Computed values

Calculations on a RuAl(110)/FE-Hf0.5Zr0.5O2(001) (Pca2_1)/RuAl(110) junction at zero bias (short circuit) (8 cation planes, ordered alloy, CsCl-type RuAl matched to film, abrupt, single domain, P from cubic fluorite, N added at 1/2 per outermost cation at the top interface, polarized away from the top interface) with r²SCAN+rVV10 (remark: not checked against measurements) yield an n-type Schottky barrier shift at the top interface with respect to the stoichiometric case of 0.12 eV.
Calculations on a shorted FeCAP made of (001)-oriented Pca21 Hf0.5Zr0.5O2 and (111)-oriented, titanium-terminated TiN electrodes (8 cation planes thick, ordered alloy, rock-salt TiN strained to fit the film, single domain, polarization counted from cubic fluorite, with Al in place of all the outermost cations and 1/2 O removed for each outermost cation at its top interface, polarized away from the top interface) with TASK on r²SCAN+rVV10 geometries (remark: not checked against measurements; the film became distorted at an interface; the reference film became distorted at an interface) yield an n-type Schottky barrier shift at the top interface with respect to the stoichiometric case of 0.58 eV.
With r²SCAN+rVV10, we obtain for the Ru/o-ZrO2/Ru stack in short circuit ((111)-oriented Pca2_1 film, (0001)-oriented metal) (6 cation planes thick, hcp Ru strained to fit the film, abrupt single-domain model, polarization counted from cubic fluorite, with 1/2 F added for each outermost cation at its top interface, polarized away from the top interface) (remark: not checked against measurements) an n-type Schottky barrier shift at the top interface with respect to the stoichiometric case of 0.06 eV.